DFT results

r²SCANh gives Ge5Si (No. 164) a calculated Eg of 0.66 eV.
HSE06 predicts that Cd5Cu (P-3m1) (on the lattice of Ag5Cu) has a calculated Eg of 0.00 eV.